Computed values

At the HSE06@PBE level, a (110) slab of zinc-blende AlAs (F4̄3m, #216) (t_film = 8.0 Å) shows an ionization potential of 5.78 eV. Measurements on AlAs (F-43m) find an ionisation energy of 6 eV.

According to LDA, Sb substituting for Pb in TiPbS2Se2 (P3m1) (1 in 4) has a density of states within about 0.4 eV of the Fermi level of 0.436 states/eV per atom.

According to PBE, Hf5Zr2N7 (Immm) has a lattice constant a of 3.215 Å, a lattice constant b of 4.551 Å and a lattice constant c of 22.58 Å.

According to RPBE, a (112̄0) slab of WC-type TaC (t_film = 10.6 Å) has a density of states within about 0.2 eV of the Fermi level of 0.597 states/eV per atom.

At the vdW-DF-cx level, a (112̄0) slab of rhombohedral B₂NP (R3m, #160) (t_film = 5.8 Å) shows a calculated smallest direct gap of 1.157 eV.

According to r2SCAN, tetragonal MoSiC₂ (P4̄m2, #115) has a density of states within about 0.4 eV of the Fermi level of 0.638 states/eV per atom.

According to revPBE, tetragonal TiNbCN (I4̄m2, #119) (remark: doubtful: it includes the strain energy of another functional's geometry) has a formation energy of -1.01 eV/atom.

At the PBEsol+SOC level, a (001) slab of rock-salt HfN (t_film = 13.5 Å) shows a density of states within about 0.2 eV of the Fermi level of 0.256 states/eV per atom.

According to PET-MAD-S 1.6 (machine-learned potential), a (101̄1) slab of rhombohedral Ba₂N (R3̄m, #166) (t_film = 6.7 Å) has a surface energy of 0.28 J/m2.

According to LDA, a (112̄0) slab of rhombohedral VSiC₂ (R3m, #160) (t_film = 7.7 Å) has a density of states within about 0.2 eV of the Fermi level of 0.414 states/eV per atom.

At the PBE level, a (0001) slab of 4H-Au (P6₃/mmc, #194) (t_film = 7.2 Å) shows a work function of 5.35 eV. Experiment gives Au (phase not stated) a work function of 5.1 eV (clean surface in vacuum).

At the PET-OMat-S (machine-learned potential) level, a (110) slab of chalcopyrite CdGeAs₂ (I4̄2d, #122) (t_film = 12.6 Å) shows a surface energy of 0.44 J/m2.